First-principles data

(1̄11) surface of monoclinic ZrO₂, hydroxylated with 4.5 bridging OH per nm², reaction O-Zr(NEt2)3* + H2O → O-Zr(NEt2)2(OH)* + HNEt2 (co-reactant's ligand exchange; following O-H* + Zr(NEt2)4 → O-Zr(NEt2)3* + HNEt2; the grafted Zr is bonded to two O of the surface), lateral cell size 1.33 nm²
functional: r2SCAN+rVV10
H-N distance at the transition state (a bond that the reaction forms): 1.38 Å
Zr-O distance at the transition state (a bond that the reaction forms): 2.39 Å
O-H distance at the transition state (a bond that the reaction breaks): 1.15 Å
Zr-N distance at the transition state (a bond that the reaction breaks): 2.28 Å
lower bound on the transition state's imaginary frequency: 660 cm-1

pristine TiN(100) surface, reaction NH3 → NH2* + H* (dissociative adsorption), lateral cell area of 1.16 nm²
functional: r2SCAN+rVV10
remark: its electronic state is in doubt
H-N distance at the transition state (a bond that the reaction breaks): 1.47 Å
lower bound on the transition state's imaginary frequency: 857 cm-1

amorphous SiO2 with 4.1 OH per nm², reaction O-H* + O-Sb(NMe2)2* → (O)2Sb(NMe2)* + HNMe2 (later ligand exchange; following O-H* + Sb(NMe2)3 → O-Sb(NMe2)2* + HNMe2; the grafted Sb is bonded to one O of the surface), 1.45 nm² cell
functional: r2SCAN+rVV10
remark: one patch of a glass that a learned potential made
H-N distance at the transition state (a bond that the reaction forms): 1.20 Å
Sb-O distance at the transition state (a bond that the reaction forms): 3.12 Å
O-H distance at the transition state (a bond that the reaction breaks): 1.28 Å
Sb-N distance at the transition state (a bond that the reaction breaks): 2.17 Å
lower bound on the transition state's imaginary frequency: 154 cm-1